First-principles data

According to r2SCAN+U shifted to the HSE06 gap, VTiNa2O5 (space group Cmc21) has an energy at which direct absorption first reaches 1 per micrometre of 3.32 eV, a calculated excess of the optical onset over the energy gap of 0.07 eV, an energy at which direct absorption first reaches 10 per micrometre of 3.35 eV, a 589 nm absorption coefficient due to k-conserving transitions of 0.00 per μm and a maximum theoretical PV efficiency for a 0.5-micrometer-thick absorber (direct absorption only) of 2.0 %.